DFT results

compound	symmetry	system	functional	result
BaGa$_3$SbO$_5$	Imma	-	r2SCAN	E$_f$ -1.8 eV atom⁻¹
Mn$_2$IrPd$_2$Be	P4/mmm	-	r2SCAN	E$_f$ -0.4 eV atom⁻¹
Sc$_2$Zr$_4$O$_8$Se$_2$S	P6$_3$/mmc	-	r2SCAN+rVV10	density 5.35 g/cm^3; decomposition energy (negative if stable) 46 meV/atom; cohesive energy per atom 6.99 eV atom⁻¹
Rb4NaGeO3(NH)(NH2)	P-1	-	HSE06	calculated minimum direct band gap 3.26 eV
Ba2CuSe3	P4/nmm	-	HSE06	E$_f$ -1.6 eV atom⁻¹
Ti$_2$MoFe$_6$	P-3m1	-	r2SCAN	magnetic moment 1.2 Bohr magnetons per atom
Li$_4$C$_3$	C2/m	(100) facet	r2SCAN	specific surface energy 0.8 J m-2
Fe$_3$Al$_2$	I4$_1$/amd	-	r2SCAN	magnetic moment 0.0 Bohr magnetons per atom
Ti$_7$Mn$_8$Sn$_5$	I-4m2	-	r2SCAN	shear modulus of elasticity 45 GPa; Young modulus 117 GPa
MgTi4Mn2	R-3m	(10-14) surface	r2SCAN	electron work function 3.3 eV
Er$_2$MoO$_5$	P4/m	-	r2SCAN	E$_f$ -3.3 eV atom⁻¹
ZrTi$_2$O$_5$	P2$_1$/c	-	r2SCAN+U	magnetic moment 0.0 Bohr magnetons per atom